Calculated properties

Q: What does r²SCAN molecular dynamics give for the recoil ejection of HfF from the surface of rearranged form of amorphous HfO2 with F, then modified (O replaced by 2 F: 1.7 per nm²) (18.64 eV recoil of HfF as a whole along the outward surface normal, 5 Hf-O and 2 Hf-F bonds to the surface, Hf 3.35 Å below the highest atom, 1.19 nm² cell, 0 K, single trajectory, departing fragment = kicked atoms plus any ligands still attached, minus any atoms that broke away) (remark: may be off, as the trajectory didn't conserve energy well; a learned potential made the glass)?
A: The fragment magnetic moment from atomic-sphere integration, t = 13.77 fs is 0.00 μ_B, the fragment magnetic moment from atomic-sphere integration, t = 25.37 fs is 0.00 μ_B, the fragment magnetic moment from atomic-sphere integration, t = 39.99 fs is 0.00 μ_B, the fragment magnetic moment from atomic-sphere integration, t = 57.12 fs is 0.00 μ_B, the fragment magnetic moment from atomic-sphere integration, t = 76.79 fs is 0.00 μ_B and the fragment magnetic moment from atomic-sphere integration, t = 96.63 fs is 0.00 μ_B.